First-principles data

We ran r2SCAN+rVV10 on a surface Ga atom (bonded to 3 O, and to O of the adsorbate; 1.2 Å below the adsorbate-free surface's top heavy atom) beside intact adsorbed Si(OEt)4 on amorphous InGaZnO$_{4}$ surface at a coverage of 6.9 OH per nm² (adsorbed at an areal density of 0.86/nm²) (remark: one small patch, and a learned potential made the glass; the surface is metastable, as it has a lower form; partly dissociated, with a bond stretched by over 18%; a bond of the surface opens) and found that its shortest Ga-O bond distance is 1.82 Å, its length of the longest gallium–oxygen bond is 1.88 Å and its interatomic distance of the Ga-O bond (substrate to adsorbate) is 1.87 Å.